Calculated properties

Q: What does HSE06 ΔSCF on r2SCAN+rVV10 geometries give for a surface Hf atom (bonded to 4 O and 2 F, and to Cl of the adsorbate; 3.2 Å below the adsorbate-free surface's top heavy atom) beside intact adsorbed HfCl4 on amorphous HfO2 with 6.7 F atoms/nm² (θ = 0.84 nm⁻²) (remark: its lab check passed, but had no case like this; one small patch, and a learned potential made the glass; the surface is metastable, as it has a lower form; a bond of the surface opens; less sure for a transition metal in a compound)?
A: The Hf 4f7/2 chemical shift referenced to the substrate's own Hf 4f7/2 line is 0.84 eV.